Calculated properties

- o-hafnia in Pca2₁, carbon-magnesium pair (C_O–Mg_Hf), most stable configuration of each charge state: DFT-r2SCAN (remark: not checked against measurements) trace of the relaxation volume tensor for q = +4, E_F at the VBM 6.4 Å^3, relaxation volume (charge state +4, electron reservoir at the CBM) 13.6 Å^3, strain derivative of the defect formation energy, dE_f/dε, for biaxial tension in the (001) plane, q = +4, E_F at the VBM -181 meV/%, rate of change of formation energy with axial tensile strain, stress applied along [100] only, charge +4, electron chemical potential at the valence band maximum -109 meV/%
- zinc blende indium phosphide in F4̄3m, palladium replacing indium: DD-RSH-CAM zero-phonon transition energy for electron capture by the q = 0 defect 0.89 eV, Franck-Condon shift d_FC for capture of an electron by a center of charge 0 0.15 eV, average phonon energy for electron capture in charge state 0 31 meV, lower bound on the HR factor for electron capture at charge 0 4.7, classical ΔE_b for nonradiative electron capture at charge 0 0.95 eV, E_em (radiative e⁻ capture, initial charge 0) 0.74 eV